Simulation summary

Crystal & Space group & System & Functional & Remark & Lowest optical-branch frequency at the BZ center (negative for an imaginary mode) [cm⁻¹] \\
\hline
Zr3Pt2RuZn3 & P-62m & - & GGA-PBEsol & - & 82.20 \\
CrF$_6$ (chromium hexafluoride) & No. 148 & pressure: 1 GPa & r2SCAN+rVV10 & - & 118.1 \\
Ag$_2$Cu$_3$Ge & No. 166 & - & PET-OMat-S (machine-learned potential) & - & 52.22 \\
LuCo$_2$Ge$_2$ & No. 139 & +1.5% strain applied along the [001] axis & HSE & - & 105.7 \\
SrThF$_6$ & No. 225 & - & HSE & - & 34.37 \\
AuCu$_4$ & No. 87 & - & r²SCAN & - & 117.3 \\
Mo$_3$Ag & No. 71 & - & EAM (force field) & doubtful: it relaxed to a cell whose proportions differ from the given one's by over 8% & 124.5 \\
LaPtAs & No. 109 & (110) plane strained biaxially by +3%, remaining dimensions unchanged & HSE & - & 38.16 \\